formula & space group & case & functional & remark & result \\
\hline
S in place of one Mo atom 4.4 Å below the Mo(110) surface & - & - & rev-vdW-DF2 & - & vertical position of S above the clean surface's outermost atoms -4.68 angstrom; distance of S from the ideal lattice position 0.31 angstrom; nearest-neighbor S–Mo distance 2.47 angstrom; S Bader charge -0.92 e; largest host-lattice atomic displacement u_max 0.08 angstrom \\
two-atom system of uncharged Ne and Pd in free space & - & for the lowest-energy unrestricted determinant found & scalar-relativistic r2SCAN & - & 2M_S at R = 2 Å 0.00; 2M_S at R = 2.2 Å 0.00; 2M_S at R = 2.4 Å 0.00; 2M_S at R = 2.6 Å 0.00 \\
aqueous cleavage of the Si-N bond of Si(SiH3)(NH2)2-NHSiH3 (a cluster model of silicon-rich nitride) by HF & - & 3 added explicit waters, c(etchant) = 1 mol/L, along the associative path & ωB97M-V/SMD//B3LYP-D4 & this method missed its lab check; in ωB97M-V/SMD it lies below a neighboring minimum, so is no barrier from that side & ΔG‡(TS1) vs. separated reactants (Si–F formation, 25 °C) 3.8 kJ/mol; Gibbs free energy change from the isolated reactants to the second transition state (involving 2 H transfers) at 25 °C -0.7 kJ/mol; free energy of the H-transfer transition state TS4 relative to the isolated reactants at 25 °C -19.1 kJ/mol; ΔG‡ of the Si-N bond-breaking transition state TS6 with respect to the separated reactants at 25 °C -19.9 kJ/mol \\
interstitial O in non-crystalline In-Ga oxide of metal ratio In:Ga = 1:5 & - & site hosting a peroxo group at defect charge 0, each O bound to two Ga (1.99, 2.07 Å for one and 1.88, 2.34 Å for the other), Fermi level at the bottom of the conduction band, with respect to 1/2 O₂ & HSE06 & a learned potential made the glass; not checked against measurements, and a related check on crystals missed; one site in one model & energy of formation for charge state 0 1.07 eV; energy of formation for charge state -2 -2.83 eV \\
amorphous In-Ga-Zn-O (In:Ga:Zn = 3:1:1) & - & In atom (bonded to 5 O; 3.25 Å from the defect) at interstitial H (charge -1; as H on metal; nearest metals In at 1.8 Å, Ga at 1.9 Å, In at 2.8 Å, In at 3.0 Å and In at 3.2 Å) & HSE06 on r2SCAN geometries & such values missed their lab check, which had only other elements; a learned potential made the glass; usually not the lowest form at this charge & C_Q(¹¹⁵In) 140 MHz \\
SiO₂ on (112̄0)-oriented SiC (4H polytype) & - & Si atom (bonded to 4 O at 1.61 to 1.62 Å; 3.6 Å from the defect's centre; 3.3 Å into the amorphous SiO2 from the interface) at interstitial C (charge 0; 4.7 Å into the amorphous SiO2 from the interface) in a stack & HSE06 & one small model of the interface & IAO partial charge on Si in the ground state 1.84 e \\
gas-phase dissociative ionization e⁻ + MeNHNH2 → N2H3 + CH3⁺ + 2 e⁻ & - & parent molecule: methylhydrazine & CCSD(T)//ωB97X-D3(BJ) & - & 0 K thermochemical limit for the reaction 12.56 eV \\
amorphous SiO2 between Ru(0001) electrodes with 1.1 more O per nm² & - & O atom (bonded to 1 Si at 1.61 Å and 1 Ru at 1.99 Å with an angle of 121°; 2.0 Å into the amorphous SiO2 from the electrode's outer plane) in a stack & PBEsol ΔSCF on r2SCAN geometries & atoms' shifts narrowly missed their lab check; one small model of the interface; the oxide's binding energies are probably too high & O 1s XPS peak position in binding energy (EF = 0, calibrated to one measured peak) 529.77 eV \\
removal of one hydrogen atom from an isolated ScH₂(NH₂) molecule to leave ScH(NH₂) & - & - & r2SCAN-D4//ωB97X-D3(BJ) & not checked against measurements & bond dissociation energy at 0 K 3.06 eV \\
gaseous NiCl2(thf) & - & name: dichloro(tetrahydrofuran)nickel & B2GP-PLYP-D3(BJ)//ωB97X-D3(BJ) & not checked against measurements; an electronic state is unsure & VIE 10.27 eV \\
reaction Ru(acac)3(g) + Al(CH3)3(g) → RuAl(s) + Hacac(g) + 3/2 CH3CCC(CH3)O(g) + CH3CHO(g) + 3/2 CO(g) + 1/2 H2(g) + 2 CH4(g) & - & Hacac: acetylacetone (enol), acac: acetylacetonate & ωB97M-V with measured sublimation enthalpies and rev-vdW-DF2's formation energy of the solid & this method missed its lab check & ΔrH(298 K) 1.89 eV \\
amorphous silicon oxycarbide with 9% C and no H (modelled as Si42C10O64) & - & one Cl2 molecule, at one cell's lowest site, centred 3.28 Å from the nearest atom of the undisturbed glass, closest contact Cl to O 2.73 Å & r2SCAN on r2SCAN+rVV10 geometries & not checked against measurements; the glass is a bond-switching model; for the intact gas, which may also react with the glass & dissolution energy (referenced to the free gas, negative if favorable) -0.24 eV \\
fourth transition state in the aqueous cleavage of the Si-N bond of Si(NH2)(OH)2-N(SiH3)2 (a cluster model of silicon nitride) by OH⁻ & - & 3 further explicit waters, etchant at 1 mol/L, associative path; at this point: Si-N breaks & B3LYP-D4/C-PCM & - & Si–N(leaving group) distance 2.520 angstrom; magnitude of the imaginary wavenumber 134 1/cm \\
Al₂O₃ on In₀.₅Ga₀.₅As(001) (As-term.) & - & mean line of the regular O atoms inside the amorphous Al2O3 in a stack & PBEsol on HSE06 geometries & one small model of the interface; the alloy is an ordered stand-in & σ of the initial-state O 1s core-level shifts over atoms 0.48 eV \\
bare monoclinic HfO2(-111) & - & reacted H2S (split into SH (on Hf) and H (on O)), coverage 0.76 per nm² & r2SCAN on r2SCAN+rVV10 geometries & other products may be lower & E_vac(with adsorbate) − E_vac(without adsorbate) 0.00 eV \\
Ir₅Sn₇ & I4mm, no. 107 & DFT-r2SCAN optimised crystal structure & r2SCAN + Boltzmann transport with a constant mean free path & this method missed its lab check & single-band carrier concentration at 295 K from the absolute value of the mean RH 0.578 ×10²² cm⁻³; Hall-effect mobility at 295 K per nm of carrier mean free path 3.75 cm2/V·s \\
gaseous HfF3(NH2) & - & name: amidotrifluorohafnium & B2GP-PLYP-D3(BJ)//ωB97X-D3(BJ) & not checked against measurements & VIE 10.58 eV; AIE 9.94 eV; EA_adiab 0.08 eV; vertical detachment energy of the anion 1.65 eV \\
zinc-blende InP & F4̄3m, no. 216 & Sb atom occupying an In lattice site, charge state q = 0 & HSE06 & from a small supercell, whose images affect the defect strongly; the force constants are rough & spring constant along the Sb–P axis for each of the 4 nearest P atoms 3.9 eV/Å² \\
amorphous Si3N4 with 4.3 NH2 and 4.3 NH per nm² & - & reaction N-H* + WCl5 → N-WCl4* + HCl at a full inhibitor layer of acetylacetone (enol) (bound by Hacac + NH2* → C5H7O2* + NH3; 3.4 per nm²), 1.16 nm² cell, gas at 10 Pa & transition-state theory on optB88-vdW//r2SCAN+rVV10 & not checked against measurements; a structure isn't fully relaxed; from a constrained structure, not a true saddle; its edge-sharing tetrahedra may be unusually reactive; one patch of a glass that a learned potential made; other bonds change too; the final products' energy is unknown; the slab has a lower form; with estimated vibrations & log10 of the net rate per site in s⁻¹ at 250 °C, ignoring competing reactions -30.2; log10 of the net rate per site in s⁻¹ at 400 °C, ignoring competing reactions -22.4; log10 of the net rate per site in s⁻¹ at 550 °C, ignoring competing reactions -18.6 \\
Ge-I & - & substitutional Br & DD-RSH-CAM & - & r_min(Br–Ge), charge state q = 0 2.61 angstrom; off-center distance of the Br dopant, charge state 0 0.94 angstrom; r_min(Br–Ge), charge state q = -1 2.48 angstrom; off-center distance of the Br dopant, charge state -1 1.43 angstrom \\
graphite (0001) & - & one impact of a neutral 5 eV Ar atom, incident axis tilted 45° from the surface normal, two top-layer C atoms 2.00 and 1.01 Å off axis, slab T = 0 K, at the time step of largest force on the projectile & RPBE on r2SCAN geometries & not checked against measurements; one trajectory, not a mean & potential energy V (zero for the slab at rest with the projectile far away) 2.19 eV \\
Ru substituting for Ti at the (131) twin boundary in C54 TiSi2 & - & one solute atom per 0.73 nm², with a the shortest axis and c the longest & r2SCAN & not checked against measurements & Rice-Wang embrittlement energy per solute atom, signed negative for embrittlers and positive for cohesion enhancers, solute not redistributed after cleavage -0.48 eV; work of separation with solute minus that without, per area (solute not moved to another surface site after cleavage) -0.11 J/m^2; E(solute at its as-cleaved free-surface site) − E(solute substituted in bulk TiSi₂) -0.73 eV \\
fragmentation of an isolated W(NH₂)₃ molecule into W(NH₂)₂⁻ and NH₂ upon electron attachment & - & - & B2GP-PLYP-D3(BJ)//ωB97X-D3(BJ) & not checked against measurements & 0 K thermochemical limit for the reaction 3.46 eV \\
amorphous SiO₂ bearing 4.1 OH groups per square nanometer & - & C atom (in a molecule with no bond to the surface; bonded to 3 H and Hf; C-Hf 2.24 Å) of intact adsorbed HfCp2Me2, 0.69 nm⁻² coverage & HSE06 ΔSCF on r2SCAN+rVV10 geometries & its lab check passed, but had no case like this; one small patch, and a learned potential made the glass; the surface is metastable, as it has a lower form & C 1s core-level binding energy (CLBE, from the surface's pre-adsorption vacuum level, aligned to one measured peak) 287.97 eV \\